DFT results

crystal  symmetry  system  functional  mean in-plane stress (negative in compression) [GPa]
cubic Co1 Ga1 Ru1 Ta1  F-43m, No. 216  (111) biaxial strain, ε = -2%  r2SCAN  -9.053